Computed values

crystal	symmetry	theory	result	measured
LiGeP	P3m1	rev-vdW-DF2	ρ 3.22 g/cc; decomposition energy (negative if stable) 58 meV/atom	-
HfPt₄Cu	P4/mmm	PBE	ρ 18.16 g/cc; decomposition energy (negative if stable) 6 meV/atom; E_coh 6.11 eV per atom; N(EF) 0.57 per eV per atom	-
double perovskite Ca₂FeOsO₆	-	r2SCAN	ρ 6.18 g/cc; decomposition energy (negative if stable) -47 meV/atom; E_coh 5.64 eV per atom	-
CaF₂	I4/mmm	PBE	ρ 3.49 g/cc; decomposition energy (negative if stable) 399 meV/atom; E_coh 4.93 eV per atom	CaF2 (CaF2 type, Fm-3m): density = 3.18 g/cm³; CaF2 (Fm-3m): cohesive energy = 5.36 eV per atom (heats of formation)
FeInGe₂O₇	C2	r²SCAN+U	ρ 5.29 g/cc; decomposition energy (negative if stable) 27 meV/atom	-
Dy₂SiTe	R3̄m	PBEsol	ρ 7.66 g/cc; N(EF) 0.19 per eV per atom	-
LaMgIr₃Si	P6̄m2	r2SCAN	ρ 12.12 g/cc; decomposition energy (negative if stable) 158 meV/atom; E_coh 5.96 eV per atom; N(EF) 0.61 per eV per atom	-
V₂B₄O₁₁	P1	r²SCAN+U	ρ 1.06 g/cc; decomposition energy (negative if stable) 55 meV/atom	-
Mn₄FeCo₃	P4/nmm	r2SCAN	ρ 7.68 g/cc; E_coh 4.18 eV per atom; N(EF) 0.16 per eV per atom	-
KCuCl₃	P2₁/c	PBE	ρ 2.42 g/cc; decomposition energy (negative if stable) -11 meV/atom; E_coh 2.88 eV per atom	density = 2.86 g/cm³ (monoclinic)
SrAgBi	P6₃/mmc	r2SCAN	ρ 7.40 g/cc; E_coh 3.04 eV per atom; N(EF) 0.01 per eV per atom	-
CeIrSn	P6̄2m	r2SCAN	ρ 11.41 g/cc; decomposition energy (negative if stable) -110 meV/atom; E_coh 5.69 eV per atom; N(EF) 0.80 per eV per atom	-
CsCl-type PbTe	-	r²SCAN+rVV10	ρ 8.95 g/cc; decomposition energy (negative if stable) 253 meV/atom; E_coh 3.04 eV per atom; N(EF) 0.58 per eV per atom	PbTe (Fm-3m): density = 8.16 g/cm³ (300 K), cohesive energy = 465 kJ/mol (heats of formation)
CdThBr₆	R3	r²SCAN+D4	ρ 4.92 g/cc	-
Ca₂AgZn₂P₃	P6₃/mmc	r2SCAN	ρ 4.29 g/cc; decomposition energy (negative if stable) 39 meV/atom; E_coh 3.34 eV per atom	-
Li₅AsSe	R3m	r²SCAN+rVV10	ρ 2.78 g/cc; decomposition energy (negative if stable) 39 meV/atom; E_coh 3.02 eV per atom	-
ScMn₉Si₆	Amm2	r2SCAN	ρ 5.62 g/cc; decomposition energy (negative if stable) 31 meV/atom; E_coh 4.23 eV per atom; N(EF) 0.56 per eV per atom	-
Cr₂O₃F	Pc	r²SCAN+U	ρ 4.75 g/cc; decomposition energy (negative if stable) 26 meV/atom; N(EF) 0.22 per eV per atom	-
MnCo₂B	Pna2₁	r2SCAN	ρ 7.73 g/cc; E_coh 4.87 eV per atom; N(EF) 0.394 per eV per atom	-
BaCrO₄	I4₁/amd	r²SCAN+U	ρ 3.97 g/cc; decomposition energy (negative if stable) 48 meV/atom	BaCrO4 (Pnma): density = 4.5 g/cm³ (288 K, printed as specific gravity)
Na₃AsS₄	P4̄2₁c	r2SCAN	ρ 2.57 g/cc; decomposition energy (negative if stable) -31 meV/atom; E_coh 3.17 eV per atom	-
Cu₅Fe₃S₆Cl₂	P4̄m2	r2SCAN	ρ 4.22 g/cc; decomposition energy (negative if stable) 13 meV/atom; E_coh 3.92 eV per atom	-
CoMnSe₂	Pna2₁	r2SCAN	ρ 4.89 g/cc; decomposition energy (negative if stable) 14 meV/atom	-
ScFe₂Ir₅	I4/mmm	PBE	ρ 16.30 g/cc; decomposition energy (negative if stable) 15 meV/atom; E_coh 6.66 eV per atom; N(EF) 0.91 per eV per atom	-
KBaSrBiO₅	Cc	r2SCAN	ρ 5.80 g/cc; E_coh 4.33 eV per atom	-
ThCr2Si2-type TlCo₂S₂	-	r2SCAN	ρ 6.81 g/cc; E_coh 3.87 eV per atom; N(EF) 0.389 per eV per atom	-
Zn2TaN3	Cmc21	PBE	ρ 7.57 g/cc; decomposition energy (negative if stable) -28 meV/atom; E_coh 4.86 eV per atom	-
Ti₈CoOs₃	P4/mmm	r2SCAN	ρ 9.26 g/cc; decomposition energy (negative if stable) 52 meV/atom; E_coh 6.00 eV per atom; N(EF) 0.95 per eV per atom	-
W₂Si	I4/mcm	r2SCAN	ρ 15.20 g/cc; decomposition energy (negative if stable) 19 meV/atom; E_coh 7.00 eV per atom; N(EF) 0.54 per eV per atom	-
CsMn₂F₆	P4₁2₁2	r²SCAN+rVV10	ρ 4.11 g/cc; decomposition energy (negative if stable) -9 meV/atom; E_coh 4.46 eV per atom; N(EF) 0.20 per eV per atom	-
HfOSe	P4/nmm	r2SCAN	ρ 10.25 g/cc; decomposition energy (negative if stable) 116 meV/atom; E_coh 6.47 eV per atom	-
FeSc₃O₆	R32	r²SCAN+U	ρ 4.21 g/cc; decomposition energy (negative if stable) 50 meV/atom	-